First-principles data

crystal, system, theory, remark, log10 of the ratio of the uptake rate on Ru(0001) to that on AlN at 150 °C, log10 of the ratio of the uptake rate on Ru(0001) to that on AlN at 250 °C, log10 of the ratio of the uptake rate on Ru(0001) to that on AlN at 350 °C
"bare Ru(0001) versus AlN(0001), with NH2 on three in four of the top Al atoms and NH3 on the rest", "initial uptake of bis(ethylcyclopentadienyl)ruthenium after the inhibitor bis(dimethylamino)dimethylsilane (100 Pa; a layer with a one-molecule gap in each cell wherever it stays), precursor at 10 Pa", transition-state theory on optB88-vdW//r²SCAN+rVV10 (no better than guessing on published processes), "r2SCAN+rVV10 missed its lab check on sticking probabilities; first steps on ideal surfaces, not a film's selectivity; this approach missed its lab check on selectivity; uptake on AlN may be too low; uptake on Ru(0001) may be too high", 32.4, 27.1, 23.4